DFT results

Task: estimate the DD-PBE0 on HSE06 geometries result for substitutional P on the Si site next to substitutional Mg on the Si site in β-trisilicon tetranitride (charge +1, spin 1, about C1 symmetry, nucleus: Si with 4 N at 1.72 to 1.74 Å, 3.54 Å from the atom with the most spin) (remark: the isotropic part lacks core polarization).
Answer: isotropic hyperfine constant a(²⁹Si) 15.8 MHz and axial component b of the ²⁹Si hyperfine tensor (A∥ = a + 2b) 0.15 MHz